Calculated properties

| Formula | Space group | System | Functional | Remark | Result |
|---|---|---|---|---|---|
| Bi2Te2O5(TeO3)2 | P21/c | Fe at the Te position, site 4e at 0.04 0.16 0.25 | r2SCAN with HSE06 band edges | further charges may be stable | transition level (0/4+) above E_v 0.93 eV; transition level (0/4+) below E_c 3.14 eV; acceptor level (-/0) above E_v 1.51 eV; acceptor level (-/0) below E_c 2.56 eV; double acceptor level (2-/-) above E_v 2.30 eV; double acceptor level (2-/-) below E_c 1.77 eV |
| CoSO4 | Cmcm | (001) surface, outermost layer a half layer of Co, subsurface O, from the bulk band edges | r2SCAN+U | - | IP 6.5 eV |